Calculated properties

SnSi6C7 (No. 160) was studied in GFN1-xTB (tight binding), where its reciprocal of the direction-averaged inverse hole effective mass equals 1.220 m0. Within SCAN, Pb5S2Se2Te (I-4m2) is found to have a reciprocal of the direction-averaged inverse hole effective mass of 0.295 m0. Within DFT-r2SCAN, TaNbWC3 (No. 156) (under biaxial strain of -1% in the (0001) plane) is found to have a strain component in the direction normal to (0001) of 0.857 %. Within DFT-PBEsol, NiFe (No. 166) is found to have a lattice constant a of 2.472 Å, a c lattice constant of 12.21 Å, a density of 8.829 g cm⁻³, a mean nearest-neighbour distance of 2.472 Å, a minimum first-shell distance around Fe of 2.472 Å and a longest center-to-vertex distance in the Fe coordination polyhedron of 2.485 Å. In the lab, NiFe (tetrataenite, P4/mmm) shows a density of 8.275 g/cm³ (calculated from cell). Within optB88-vdW, SnMoS4 (No. 187) (external pressure of 0.5 GPa) is found to have a mean atomic volume of 20.4 A^3/atom. Within SevenNet-l3i5 (machine-learned potential), α-Ti is found to have a B_0 of 118 GPa. In experiments on Ti (P63/mmc), the bulk modulus is 107.7 GPa (293 K). La4Y2O9 (C2/m) (at 10 GPa) was studied in DFT-PBE, where its reciprocal of the direction-averaged inverse hole effective mass equals 1.696 m0. Ru2Co3Al5 (P-6m2) was studied in DFT (LDA), where its density of states within about 0.2 eV of the Fermi energy equals 0.880 states/eV per atom, its near-E_F spin polarization equals -7.97 % and its largest single-site spin moment (m_max) equals 0.805 μB.